Calculated properties

formula, system, theory, remark, ΔG° at 25 °C [kJ/mol]
"aqueous conversion of [Sb(OH)3] (trigonal pyramidal, singlet) to [Sb(OH)3(H2O)] (seesaw, singlet)", balanced by liquid water, PBE0-D3(BJ)/SMD//B3LYP-D4 with no outer waters, not checked against measurements, 11.5